Simulation summary

Q: What does DD-PBE0 on HSE06 geometries give for the Al(Hf)-Lu(Hf) associate in m-hafnia (charge -1, spin 1/2, about C1 symmetry, nucleus: O with 3 Hf at 2.04 to 2.13 Å, 4.92 Å from the atom with the most spin) (remark: this charge is never the stable one)?
A: The isotropic part of the ¹⁷O hyperfine tensor is -2.65 MHz, the anisotropic ¹⁷O hyperfine coupling constant b (A∥ = a + 2b) is -2.32 MHz and the net spin within the atom's Voronoi cell is 0.013 electrons.